Compound	System	Method	Remark	Result
amorphous HfO2 surface with an OH density of 6.7 nm⁻²	reaction [C2H5S2]* + HfCl4 → Cl* + [C2H5S2]HfCl3 at a full inhibitor layer of 1,2-ethanedithiol (bound by ethanedithiol + OH* → C2H5S2* + H2O; 3.3 per nm²), cell footprint 1.19 nm²	ωB97M-V//r2SCAN+rVV10	not checked against measurements; one patch of a glass that a learned potential made	reaction energy with the products still adsorbed, referenced to the separated reactants -1.43 eV
hydroxylated SiO2(101) in the α-cristobalite phase with 4.9 single (Q³) silanol sites per nm²	reaction Mo(CO)6 → Mo(CO)5* + CO, cell footprint 1.63 nm²	ωB97M-V//r2SCAN+rVV10	not checked against measurements	reaction energy with the products still adsorbed, referenced to the separated reactants 0.11 eV; energy of the separated products relative to the separated reactants 0.31 eV; gaseous product desorption energy 0.20 eV
clean tungsten (110) surface	reaction Mo(cht)(CO)3 → C10H7MoO3* + H* (by C-H scission; Mo(cht)(CO)3 = tricarbonyl(cycloheptatriene)molybdenum) at a full inhibitor layer of ethanol (bound by EtOH → C2H5O* + ½ H2; 6.7 per nm²), cell footprint 1.48 nm²	rev-vdW-DF2//r2SCAN+rVV10	not checked against measurements; a product has no bond to the surface, and might desorb; the inhibitors move aside, over an unknown barrier	reaction energy with the products still adsorbed, referenced to the separated reactants 0.56 eV
bare TiN(100)	reaction Mo(CO)6 → Mo(CO)5* + CO* at a full inhibitor layer of 1-hexyne (bound by BuCCH → C6H9* + ½ H2; 5.6 per nm²), less one molecule per cell,, 1.78 nm² cell	r2SCAN+rVV10	not checked against measurements	reaction energy with the products still adsorbed, referenced to the separated reactants 0.06 eV